| formula | space group | case | theory | remark | result |
|---|---|---|---|---|---|
| TiPo | P63/mmc | (10-10) surface, 9.7 Å film | r2SCAN+SOC | - | work function 3.81 eV |
| GeSiCSn | Pm | neutral Sn-site vacancy (VSn) (site 2 of 2), 32-atom cell | r2SCAN+SOC | - | density of states within about 0.4 eV of the Fermi level 0.220 states/eV per atom |
| YNiZn3 (001) surface | P2_1/m | 13.0 Å film | HISS | - | calculated band gap 0.00 eV |
| Ti5Ge | Cmmm | - | PBEsol | - | volume 15.9 Å³/atom |
| GaAl2P2Sb | Imm2 | neutral Al-site vacancy (VAl) (next to 4 P), 30-atom cell, from the pure elements | HSE06 | doubtful: it includes the strain energy of another functional's geometry | formation energy 5.22 eV |
| ZrTiSn (10-10) surface | P-62m | 19.3 Å film | PBEsol | - | work function 3.86 eV |
| Mg2ZrO4 | Fd-3m | neutral O-site vacancy (VO), 28-atom cell | r2SCAN | - | mean outward shift of the defect site's first shell of neighbours 0.050 Å; largest shift of a host atom 0.105 Å |
| ordered Hf2.5Zr0.5Co2 | P4/mmm | - | PET-OMat-S (machine-learned potential) | without LO-TO splitting | highest zone-center phonon 175 cm-1 |
| Ba2PtAs2 | C2/m | P substituting for As (PAs) (3-fold site), 1 in 12 | r2SCAN+SOC | - | density of states within about 0.4 eV of the Fermi level 0.406 states/eV per atom |
| Ga2AlPSb2 | I-4m2 | Se substituting for Sb, 1 in 10 | r2SCAN | - | calculated widest gap near the Fermi level 0.859 eV; calculated gap between filled and empty levels 0.000 eV |
| Sr3YIr8 | Cm | - | r2SCAN | - | lattice constant a 9.391 Å; lattice constant b 5.422 Å; lattice constant c 9.356 Å |
| V6IrAl | Pm-3 | neutral Ir on the Al site (Ir(Al)), 32-atom cell | MS-PBEl | - | density of states within about 0.4 eV of the Fermi level 0.882 states/eV per atom |